Calculated properties

* HfZrAg (I4mm), (100) surface, 6.4 Å film: HSE06 (remark: doubtful: it includes the strain energy of another functional's geometry) surface energy γ 1.89 J/m^2
* SnCsSb (C2/m), (110) facet, t$_{film}$ = 8.4 Å: WC (remark: doubtful: it includes the strain energy of another functional's geometry) surface energy γ 0.29 J/m^2
* BaGeAs$_2$ (I$\bar{4}$2d), (110) facet, t$_{film}$ = 13.2 Å: PET-MAD-S 1.6 (machine-learned potential) surface energy γ 0.46 J/m^2
* Li4SeO5 (C2/c), (001) surface, 11.6 Å film: HSE12s (remark: doubtful: it includes the strain energy of another functional's geometry) surface energy γ 0.63 J/m^2
* Cu2O3 (Fdd2), (010) surface, 11.9 Å film: r2SCAN surface energy γ 1.38 J/m^2
* ZnAgYLa (P4mm), (110) facet, t$_{film}$ = 7.7 Å: r2SCAN+SOC (remark: doubtful: it includes the strain energy of another functional's geometry) surface energy γ 0.98 J/m^2
* AlIr$_2$Mg$_2$ (Immm), (010) facet, t$_{film}$ = 5.6 Å: PET-MAD-S 1.6 (machine-learned potential) surface energy γ 2.16 J/m^2
* Ba2Hf3O8 (C2/m), (110) surface, 17.1 Å film: AM05 (remark: doubtful: it includes the strain energy of another functional's geometry) surface energy γ 0.88 J/m^2
* CuAu$_5$ (Cmmm), (100) facet, t$_{film}$ = 9.8 Å: EAM (force field) surface energy γ 1.32 J/m^2
* In$_2$Ti$_6$O (P$\bar{3}$m1), (10$\bar{1}$0) facet, t$_{film}$ = 20.3 Å: MACE-MPA-0 (machine-learned potential) surface energy γ 1.45 J/m^2
* Ni$_2$MgSi$_2$ (I4/mmm), (100) facet, t$_{film}$ = 5.7 Å: HSE12s (remark: doubtful: it includes the strain energy of another functional's geometry) surface energy γ 1.39 J/m^2
* TiVSi$_4$ (F222), (110) facet, t$_{film}$ = 4.0 Å: r2SCAN (remark: doubtful: it includes the strain energy of another functional's geometry) surface energy γ 1.94 J/m^2
* Ba2Au5Ga (I4mm), (100) surface, 16.3 Å film: PBEsol surface energy γ 0.71 J/m^2
* PdRhY$_2$ (Fm$\bar{3}$m), (110) facet, t$_{film}$ = 9.7 Å: HSE06 (remark: doubtful: it includes the strain energy of another functional's geometry) surface energy γ 1.13 J/m^2
* AgAuK$_2$O$_4$ (Amm2), (010) facet, t$_{film}$ = 8.6 Å: PBEsol surface energy γ 0.20 J/m^2
* MgSc3In2 (P-3m1), (10-10) surface, 4.3 Å film: r2SCAN surface energy γ 1.27 J/m^2
* GeO2 (Pnma), (100) surface, 4.8 Å film: HSE06 surface energy γ 1.01 J/m^2
* Cr2Mn (P-3m1), (10-10) surface, 10.2 Å film: PBEsol surface energy γ 3.52 J/m^2
* ZnAcAsO (P4/nmm), (101) facet, t$_{film}$ = 3.8 Å: PBEsol surface energy γ 0.75 J/m^2
* Zn$_2$Sr (P6$_3$/mmc), (10$\bar{1}$0) facet, t$_{film}$ = 10.0 Å: SOGGA (remark: doubtful: it includes the strain energy of another functional's geometry) surface energy γ 0.66 J/m^2
* MoCrAs$_2$ (Pmc2$_1$), (010) facet, t$_{film}$ = 18.7 Å: r2SCAN surface energy γ 2.31 J/m^2
* HgPb$_2$O$_2$Cl$_2$ (C2/m), (110) facet, t$_{film}$ = 7.3 Å: PET-MAD-S 1.6 (machine-learned potential) surface energy γ 0.32 J/m^2
* Al$_2$PdMn (P4/mmm), (110) facet, t$_{film}$ = 8.0 Å: PET-OMat-S (machine-learned potential) surface energy γ 1.52 J/m^2
* ZnCd$_3$S$_3$Te (P3m1), (11$\bar{2}$0) facet, t$_{film}$ = 4.1 Å: r2SCAN surface energy γ 0.23 J/m^2
* CuRuMo$_2$ (P4mm), (110) facet, t$_{film}$ = 6.7 Å: MACE-MPA-0 (machine-learned potential) surface energy γ 2.03 J/m^2
* Sn$_{12}$CuAu$_6$ (R$\bar{3}$), (0001) facet, t$_{film}$ = 7.6 Å: PBEsol surface energy γ 0.50 J/m^2
* IrRuLaP$_2$ (P4/nmm), (100) facet, t$_{film}$ = 8.4 Å: r2SCAN+SOC (remark: doubtful: it includes the strain energy of another functional's geometry) surface energy γ 1.48 J/m^2
* Au$_5$PdCa$_6$ (Cmmm), (010) facet, t$_{film}$ = 15.1 Å: r2SCAN+SOC (remark: doubtful: it includes the strain energy of another functional's geometry) surface energy γ 0.72 J/m^2
* CuRb$_2$Cs$_3$Sb$_2$ (R$\bar{3}$m), (11$\bar{2}$0) facet, t$_{film}$ = 12.5 Å: HSE06 surface energy γ 0.24 J/m^2
* AgAuHf (P4/nmm), (100) facet, t$_{film}$ = 5.1 Å: TM (remark: doubtful: it includes the strain energy of another functional's geometry) surface energy γ 1.99 J/m^2
* V3C (Cmcm), (110) surface, 8.4 Å film: PBEsol surface energy γ 3.62 J/m^2
* SnNi (P6/mmm), (10$\bar{1}$1) facet, t$_{film}$ = 11.4 Å: SG4 (remark: doubtful: it includes the strain energy of another functional's geometry) surface energy γ 1.43 J/m^2